PBEsol run on TaTiMn4B2 in Amm2, +2.4% uniaxial strain along [100] finished: longest distance from B to its first shell of neighbours = 2.493 Å, mean transverse strain = -0.580 %
HSE06+D3 run on BF2 in P21/c, at 2 GPa finished: longest distance from B to its first shell of neighbours = 1.328 Å, change in volume = -13.00 %
r2SCAN run on CrB-type NbB in Cmcm finished: longest distance from B to its first shell of neighbours = 1.883 Å
r2SCAN run on beta-MnB, -0.75% biaxial strain in the (010) plane finished: longest distance from B to its first shell of neighbours = 1.801 Å, strain normal to the (010) plane = 0.440 %
r2SCAN run on TiB in Pnma finished: longest distance from B to its first shell of neighbours = 1.811 Å
PBEsol run on Ga3B5N6Sb2 in Pm (remark: doubtful: the cells may differ in a second way, such as a distortion that only some of them made, so their differences needn't come from the stated change) finished: longest distance from B to its first shell of neighbours = 1.565 Å
r2SCAN run on PdPtB in P2/m, +0.75% biaxial strain in the (001) plane finished: longest distance from B to its first shell of neighbours = 2.187 Å, strain normal to the (001) plane = -1.110 %
r2SCAN run on Nb5B6 in Cmmm, -2.4% biaxial strain in the (100) plane finished: longest distance from B to its first shell of neighbours = 1.906 Å, strain normal to the (100) plane = 1.292 %
HSE06 run on Ga2BPAs2 in Imm2, +1% biaxial strain in the (001) plane finished: longest distance from B to its first shell of neighbours = 2.141 Å, strain normal to the (001) plane = -0.688 %
r2SCAN run on AlBPSb in Pm, -3% biaxial strain in the (001) plane finished: longest distance from B to its first shell of neighbours = 2.294 Å, strain normal to the (001) plane = 2.251 %
r2SCAN run on V3B4 in Immm, -1.5% uniaxial strain along [001] finished: longest distance from B to its first shell of neighbours = 1.751 Å, mean transverse strain = 0.269 %
r2SCAN run on orthorhombic Cr2B, +2.4% biaxial strain in the (001) plane finished: longest distance from B to its first shell of neighbours = 2.232 Å, strain normal to the (001) plane = -1.259 %